First-principles data

Formula & Symmetry & System & Functional & Remark & Result \\
\hline
an N dangling bond (backed by two Si) near the interface of Si3N4 on Si(001) & - & 0.0 Å into the Si from interface 2, total charge -1, reaction: N-H + H in a bond of the channel → bare N + H2 & r2SCAN & one path at one site in one model; the bonds that change differ from those named; the end is hardly a minimum; only H's modes are counted, with one too many at the saddle; not checked against measurements & ZPE correction to the forward barrier (H) -0.109 eV; zero-point energy correction to the forward activation energy, with deuterium -0.077 eV; zero-point shift of the backward barrier, protium -0.019 eV; zero-point energy correction to the reverse barrier for deuterium -0.013 eV; zero-point vibrational energy (ZPVE) correction to the energy of reaction, with H -0.091 eV; ZPE correction to ΔE_rxn with D in place of H -0.064 eV \\
amorphous InGaZnO4 & - & Ga atom (bonded to 4 O; 3.53 Å from the defect) at an O vacancy with one H 2.4 Å away (charge -1; as H on metal; the missing O was bonded to 3 In and 1 Ga; the metals nearest to the vacant site are Ga at 1.4 Å, In at 1.9 Å, In at 2.1 Å, In at 2.5 Å and Ga at 3.4 Å) & LAK on r²SCAN geometries & such values missed their lab check; a learned potential made the glass; it may ionize in a larger cell; metals trap two of the electrons, and in HSE06 such forms are almost never as stable as charge +1 & ⁷¹Ga quadrupole coupling C_Q (eQV_zz/h) 24.4 MHz \\
diffusion of the pair of substitutional Cl and a vacancy on Ir sites along the Σ5 (310)[001] symmetric tilt grain boundary in CsCl-type IrAl & - & - & r2SCAN & not checked against measurements & E_segr vs the same defect in bulk IrAl (<0 = bound) -1.55 eV \\
gas-phase abstraction Pt(CH3)2(cod) + Br → Pt(CH2)(CH3)(cod) + HBr & - & cod: 1,5-cyclooctadiene & transition-state theory with Eckart tunneling on ωB97M-V//ωB97X-D3(BJ) & not checked against measurements & decadic logarithm of the reaction rate constant in cm³ per molecule per second at 100 °C in the high-pressure limit -14.8; decadic logarithm of the reaction rate constant in cm³ per molecule per second at 200 °C in the high-pressure limit -14.0; decadic logarithm of the reaction rate constant in cm³ per molecule per second at 300 °C in the high-pressure limit -13.6; decadic logarithm of the reaction rate constant in cm³ per molecule per second at 400 °C in the high-pressure limit -13.3 \\
SiHOC(CH₃)(CHC(CH₃)(O))* → SiOC(CH₃)(CHC(CH₃)(O))* + H* on Ru(101̄1) & - & - & rev-vdW-DF2 & this method missed its lab check; the saddle is mainly another motion than the bond's breaking & energy barrier for the surface reaction from the adsorbed initial state 0.08 eV \\
WS2 & - & recoiling W atom, 2H polytype, bonded to 6 S, 150-atom cell at 0 K, at r2SCAN+rVV10's lattice, kicked along [-0.32 1 -0.68 -0.47], 16° from pointing at a bonded neighbour, on a line that passes 0.7 Å from the S atom 2.3 Å ahead, one trajectory after a recoil of 18.8 eV & RPBE on r²SCAN geometries & not checked against measurements & trajectory's peak potential energy above that of the defect-free crystal 14.90 eV \\
a shorted capacitor of polar (Pca21) Hf0.5Zr0.5O2 (001) between O-ended RuO2(100) electrodes & - & 8 cation planes thick, ordered alloy, rutile RuO2 strained to fit the film, abrupt single-domain model, polarization counted from cubic fluorite, with 1/2 H added for each outermost cation at its top interface, polarized toward the top interface & LDA on r²SCAN+rVV10 geometries & not checked against measurements; an electrode reconstructed; an energy is sensitive to spin; the reference film became distorted at an interface; includes any change in the interface's reconstruction & ΔE relative to the stoichiometric interface, H₂ reference at 0 K, uncorrected -0.92 eV per H added \\
amorphous Si₃N₄ surface terminated with 4.3 NH₂ and 4.3 NH per nm² & - & etch step (*N)Si(OH)3 + H2O(g) → *NH + Si(OH)4(g) (H2O breaking the last Si-N back bond; once the site has reacted with 2 H2O), Si site with initial Si-O bond lengths of 1.63, 1.64 and 1.64 Å and Si-N of 1.71 Å, cleavage of the 1.71 Å bond, 1.16 nm² surface cell & r²SCAN+rVV10 & not checked against measurements; its edge-sharing tetrahedra may be unusually reactive; one patch of a glass that a learned potential made; one site of one small amorphous model; the surface is metastable, as it has a lower form & energy of reaction for infinitely separated reactants and products 0.54 eV; final-state energy relative to the separated reactants (products still adsorbed) -0.18 eV; E_des of the gaseous product 0.72 eV \\
wurtzite AlN & P63mc & Zn on Al's site next to a vacancy of Al, net spin 3 μB at charge -1 and 2 μB at charge -2 & r2SCAN & the spin is unsure; the pair isn't bound at some charges & mass-weighted displacement ΔQ between charge states -1 and -2 0.89 amu^½ Å; max. atomic displacement, -1/-2 0.07 Å \\
(001) silicon with Hf₀.₅Zr₀.₅O₂ over an interlayer of SiO₂ & - & O vacancy (charge 0; 1.7 Å into the amorphous SiO2 from the SiO2/Hf0.5Zr0.5O2 interface nearest the channel's lower face; nearest its centre are Si at 1.4 Å, Si at 1.5 Å and O at 2.4 Å) in a stack & PBEsol on HSE06 geometries & atoms' shifts narrowly missed their lab check; one small model of the interface & defect-induced Si 2p BE shift in the initial-state approximation (one atom, 1.4 Å from the defect center) -0.06 eV; defect-induced Si 2p BE shift in the initial-state approximation (one atom, 1.5 Å from the defect center) -0.14 eV; defect-induced O 1s BE shift in the initial-state approximation (one atom, 2.4 Å from the defect center) 0.05 eV; average initial-state O 1s BE shift due to the defect for 3 atoms 2.6 Å from its center -0.02 eV; defect-induced O 1s BE shift in the initial-state approximation (one atom, 2.7 Å from the defect center) -0.10 eV; initial-state ΔBE(O 1s) due to the defect (single atom, 3rd highest ΔBE of 3 site types 2.8 Å from defect center) -0.04 eV \\
ferroelectric orthorhombic HfO₂ & - & hydrogen-aluminum pair (Hᵢ–Al_Hf), charge +1, spin 1/2, about C1 symmetry, nucleus: O with 1 H at 0.98 Å, 1 Al at 1.94 Å and 2 Hf at 2.37 to 2.57 Å, 2.73 Å from the atom with the most spin & HSE06 & a lower, rearranged state exists; the electron may be partly the host's own & ¹⁷O Fermi contact term -6.88 MHz; anisotropic ¹⁷O hyperfine coupling constant b (A∥ = a + 2b) -3.98 MHz; ¹⁷O quadrupolar coupling constant C_Q -4.84 MHz; asymmetry parameter η 0.89; spin density integrated over the atom's Voronoi cell 0.019 electrons; s-projected spin magnetization within the atom's PAW sphere 0.001 electrons \\
CH₃CH₂I adsorbed on the (111) face of rhodium with an existing adlayer of 1.9 EtCp/nm² & - & supercell area of 1.57 nm² & rev-vdW-DF2 & - & q_ads (Bader) 0.13 e; change in work function due to adsorption -0.17 eV; highest adsorbate normal-mode frequency (harmonic approximation) 3032 cm⁻¹ \\
monoclinic As₂Se₃ & P2₁/c, no. 14 & chromium-on-arsenic substitution, 4e position, CN = 3 (Se), average neighbour distance 2.42 Å & r²SCAN+rVV10 with HSE06 band edges & less sure for a partly filled d or f shell; this method missed its lab check & (0/1+) CTL above the VBM 0.16 eV; (0/1+) CTL below the CBM 1.84 eV; (1-/0) CTL above the VBM 1.41 eV; (1-/0) CTL below the CBM 0.59 eV \\
clean InAs(001)-β2(2×4) & - & reaction AsH2C(CH3)3(g) → AsHC(CH3)3* + H* (dissociative adsorption) at the two atoms of one dimer (bare As and bare As), the dimer is a top one, 2.96 nm² cell & RPBE//r²SCAN+rVV10 & not checked against measurements & reaction energy from separated reactants to product 0.52 eV; reaction energy relative to the separated reactants, product at the best site found 0.07 eV \\
perovskite-phase BaTiO₃ with 1 zinc and 2 niobium co-substituted for titanium in every 8 formula units & - & lowest-energy configuration in the search, zero-stress geometry, symmetry Cm & r²SCAN+rVV10 & not checked against measurements & average distance from Ti to its bonded neighbors 1.945 Å; shortest Ti–X bond (X = any bonded atom) 1.839 Å; effective coordination number (ECN) of titanium 5; maximum atomic displacement of Ti relative to its ideal position 0.21 Å; maximum atomic displacement of O relative to its ideal position 0.14 Å \\
the reaction CHCCCHO* + O* → CHCCCO* + OH* on Ir(100) & - & - & RPBE//rev-vdW-DF2 & not checked against measurements & reaction energy for separately adsorbed reactants and products -0.48 eV \\